trigonal RhAsI [P3m1, #156], two-dimensional structure, layer number N = 1; LDA; density of states within about 0.2 eV of the Fermi level 0.708 states/eV per atom
tetragonal HfTa2O6 [I4/mmm, #139], (1 0 0) facet, 5.3 Å thick; PBEsol; density of states within about 0.2 eV of the Fermi level 0.618 states/eV per atom